Calculated properties

Q: What does r2SCAN give for the monoclinic intermetallic Fe$_{2}$Pd$_{8}$Au (1 0 0) surface (space group C2/m, No. 12) (13.2 Å thick film)?
A: The work function is 4.50 eV.

Q: What does HSE06 give for the (100) surface of BaIrPdIn2 (space group P4/nmm) (9.3 Å film)?
A: The work function is 3.53 eV.

Q: What does PBEsol give for the (100) surface of Sc2PdZn6 (space group C2/m) (9.0 Å film)?
A: The work function is 3.73 eV.

Q: What does HSE06 give for the tetragonal calcium platinum aluminum silicide CaPt$_{2}$AlSi (1 0 0) surface (space group P4/nmm, No. 129) (12.4 Å thick film)?
A: The work function is 3.94 eV.

Q: What does r2SCAN+rVV10 give for the (100) surface of YTi2Co2 (space group I4/mmm) (12.3 Å film)?
A: The work function is 3.83 eV.

Q: What does rev-vdW-DF2 give for a thin (10$\bar{1}$0)-oriented layer of magnesium lanthanum palladium germanide MgLaPd$_{2}$Ge$_{2}$ (roughly 8 angstroms thick, using the ordered phase's crystallographic axes, outermost palladium atoms replaced by nickel)?
A: The work function is 3.70 eV.

Task: estimate the r2SCAN result for a thin (10$\bar{1}$1)-oriented layer of zirconium boride ZrB$_{2}$ (t ≈ 13 Å, outermost Zr atoms replaced with Ta).
Answer: work function 4.52 eV

Task: estimate the PBEsol result for the rhombohedral intermetallic PtNi$_{2}$Cu$_{3}$ (0001) surface (space group R$\bar{3}$m, No. 166) (12.5 Å thick film).
Answer: work function 5.18 eV

Task: estimate the PBEsol result for the trigonal intermetallic Sr$_{2}$RhGa$_{6}$ (10$\bar{1}$0) surface (space group P$\bar{3}$m1, No. 164) (15.6 Å thick film).
Answer: work function 2.66 eV

Task: estimate the HSE06 result for the (001) surface of NiAl12 (space group Im-3) (3.7 Å film).
Answer: work function 4.00 eV

Q: What does HISS give for a thin (100)-oriented layer of intermetallic Pt$_{3}$Ni (t ≈ 8 Å, outermost Ni atoms replaced with Co) (remark: doubtful: the cells may be in different spin or electronic states, so their differences needn't come from the stated change)?
A: The work function is 5.39 eV.

Task: estimate the PBEsol result for the tetragonal intermetallic NiBi$_{4}$ (1 0 0) surface (space group P4/nbm, No. 125) (13.0 Å thick film).
Answer: work function 3.89 eV